Simulation summary

Task: estimate the DFT (r2SCAN) result for a neutral Al vacancy (6-fold site) in NiAl2O4 (Imma) (28-atom cell).
Answer: M_tot per cell 5 μ_B and maximum local spin moment 1.132 μ_B

Q: What does DFT (PBEsol) give for the (11-20) surface of AlB2-type chromium diboride (film thickness 5.9 Å)?
A: The work function is 5.61 eV.
In the lab, CrB2 (P6/mmm) shows a work function of 3.18 eV.

Task: estimate the DFT (r2SCAN) result for the (10-11) surface of NiSn (P6/mmm) (8.3 Å film).
Answer: DOS near EF (about ±0.2 eV) 0.698 states/eV per atom

Q: What does HISS give for NbWCo4 (P-3m1)?
A: The DOS near EF (about ±0.4 eV) is 0.627 states/eV per atom.

Q: What does DFT (PBEsol) give for a neutral Sn monovacancy in L12 SnNi3 (supercell size: 32 atoms, chemical potential limit: Sn-rich)?
A: The E_form is 3.81 eV.

Q: What does HSE06+D3 give for a two-dimensional crystal of digallium pentatelluride (Cmc21) (2-layer stack) (remark: doubtful)?
A: The electron affinity χ is 3.76 eV.

Q: What does WC give for the (010) surface of AuAgSn2 (P21/m) (4.3 Å film) (remark: doubtful: the k-mesh, or the interpolation on it, may be too coarse)?
A: The work function is 4.36 eV.

Task: estimate the DFT (PBEsol) result for ordered Mg0.8Zn0.2In (P-1) (remark: without LO-TO splitting).
Answer: highest optical phonon frequency at Γ 225 cm^-1

Q: What does r2SCAN+D3(BJ)-ATM give for an Ag-for-Y substitution in fergusonite yttrium niobate (on 1 of 8 sublattice sites)?
A: The energy of substitution is 12.40 eV.

Task: estimate the DFT (PBEsol) result for neutral O at an interstitial site in AlIn2P2As (Cm) (36-atom supercell).
Answer: theoretical max. energy gap near EF 0.950 eV and theoretical occupied-unoccupied gap 0.950 eV

Task: estimate the DFT (PBEsol) result for a neutral Cs vacancy (site 1 of 2) in Cs2NaVF6 (R-3m) (40-atom cell).
Answer: M_tot per cell 7 μ_B and maximum local spin moment 1.519 μ_B

Task: estimate the DFT (LDA) result for a Cd-for-Ga substitution in Ga2CuZr6 (P31m) (on 1 of 12 sublattice sites) (remark: doubtful: it includes the strain energy of another functional's geometry).
Answer: energy of substitution 1.47 eV

Q: What does HSE12s give for the (010) surface of Fe5As (Cmmm) (film thickness 17.8 Å)?
A: The DOS near EF (about ±0.2 eV) is 0.328 states/eV per atom, the degree of spin polarisation around EF is -37.56 % and the maximum local spin moment is 3.384 μ_B.

Task: estimate the DFT (PBEsol) result for the (001) surface of nickel metasilicate (C2/c) (film thickness 4.9 Å).
Answer: maximum local spin moment 1.651 μ_B

Task: estimate the DFT (PBEsol) result for Ni5Ti3 (Amm2).
Answer: DOS near EF (about ±0.4 eV) 0.912 states/eV per atom and mixing enthalpy (reference states: Ti and Ni, both in space group P63/mmc) -398.9 meV per atom

Task: estimate the DFT (LDA) result for a neutral As vacancy (site 4 of 4) in In5AlP2As4 (P3m1) (48-atom cell, from the pure elements) (remark: doubtful: it includes the strain energy of another functional's geometry).
Answer: E_form 2.69 eV